compound; symmetry; system; theory; total spin magnetic moment of the cell [μB]; highest spin magnetic moment among all atomic sites [μB]
N1 Na1 O2; No. 44; F-for-O substitution (F_O), 1 out of 16; DFT (LDA); 1; 0.707